formula & space group & method & result \\
\hline
SrLa4P5 & Immm & r2SCAN+rVV10 & electrons per atom (filled shells, La 5d) 1.9; electrons per atom (filled shells, La 4f) 0.2; band centre from the Fermi level (filled shells, La 4f) -0.74 eV; electrons per atom (filled shells, P 3p) 4.1; band centre from the Fermi level (filled shells, P 3p) -1.04 eV \\
YIr2Ge2 & I4/mmm & r2SCAN & shear modulus 86.5 GPa; Young's modulus 221 GPa; Poisson ratio 0.28; density 11.7 g/cm³; hydrostatic bulk modulus 166 GPa; universal anisotropy index 0.13 \\
Pd14Te & P-1 & r2SCAN & calculated band gap 0.00 eV \\
LaInPO & R-3m & r2SCAN & quadrupole coupling size (O) 0.500 MHz; highest NQR line (O) 0.150 MHz \\